We ran RPBE on a C3≡Si• dangling bond near the SiO2/4H-SiC polar-face interfaces, model 3 (0.6 Å into the 4H-SiC from interface 1, the Si face, (0001), of 4H-SiC against SiO2, total charge 0, reaction: Si-H → bare Si + H in a nearby bond) (remark: one path at one site in one model; the bonds that change differ from those named; the same calculation in HSE06 missed its lab check) and found that its activation barrier in the forward direction is 4.14 eV, its activation energy of the reverse reaction is 0.32 eV and its ΔE = E_final − E_initial is 3.82 eV. We ran RPBE on a regular Zn-O bond near the interface of amorphous SiO2 on amorphous InGaZnO4 (0.6 Å into the amorphous SiO2 from interface 1, total charge 0, reaction: Zn-O + H2O → Zn-OH + H-O) (remark: one path at one site in one model; the bonds that change differ from those named; not checked against measurements) and found that its activation barrier in the forward direction is 2.54 eV, its activation energy of the reverse reaction is 0.18 eV and its ΔE = E_final − E_initial is 2.36 eV. We ran HISS on an O₂Si≡Si• centre near the SiO2/Si(110) interface (1.4 Å into the amorphous SiO2 from interface 1, total charge 0, reaction: Si• + NH3 → Si-NH2 + H) (remark: one path at one site in one model; the released atom ends up bonded, not free; an end point may not be fully relaxed; more than one step, with one saddle converged; not checked against measurements) and found that its activation barrier in the forward direction is 0.20 eV.